* layered hexagonal (held flat) AlN with Gd on 8.33% of the cation sites, clamped to the wurtzite phase's (0001) plane at -3% biaxial strain, one quasi-random Al44Gd4N48 cell: r2SCAN+rVV10 (remark: not checked against measurements) energy relative to the wurtzite film 645.6 meV per formula unit
* AuGeLa [P63mc], r2SCAN-optimized geometry: hybrid DFT (HSE06) ballistic conductance per area (across the (0001) plane) 0.0503 ×10¹⁵ S/m², ballistic conductance per area (across the (10-10) plane) 0.102 ×10¹⁵ S/m², ballistic conductance per area (across the (11-20) plane) 0.101 ×10¹⁵ S/m², ballistic conductance per area (across the (10-11) plane) 0.0964 ×10¹⁵ S/m²
* BN [F-43m], chlorine at an interstitial site (Cl_i): DD-RSH-CAM distance from the Cl atom to its nearest neighbour, B (charge +1) 1.60 Å, distance from the Cl atom to its nearest neighbour, B (charge 0) 1.58 Å, distance from the Cl atom to its nearest neighbour, B (charge -1) 1.63 Å
* amorphous SiO2 with 4.1 OH per nm², reaction O-H* + Zr(NMe2)4 → O-Zr(NMe2)3* + HNMe2 (Zr(NMe2)4 = tetrakis(dimethylamido)zirconium) at a full inhibitor layer of (dimethylamino)trimethylsilane (bound by SiMe3(NMe2) + H* → SiC3H9* + C2H7N; 2.8 per nm²), less one molecule per cell,, 1.45 nm² cell, gas at 10 Pa: transition-state theory on optB88-vdW//r2SCAN+rVV10 (remark: not checked against measurements; from a constrained structure, not a true saddle; one patch of a glass that a learned potential made; the slab has a lower form; with estimated vibrations) log10 of the net rate per site in s⁻¹, ignoring competing reactions (150 °C) 2.8, log10 of the net rate per site in s⁻¹, ignoring competing reactions (250 °C) 1.3, log10 of the net rate per site in s⁻¹, ignoring competing reactions (350 °C) 0.2